Computed values

## ZrN (Fm-3m), in shear on (111) along [-1-12], other stresses relaxed
r²SCAN results
lowest phonon frequency at 14% shear strain (small-supercell wavevectors, translational modes excluded, negative if imaginary): 2.32 THz
lowest phonon frequency at 17.5% shear strain (small-supercell wavevectors, translational modes excluded, negative if imaginary): 1.53 THz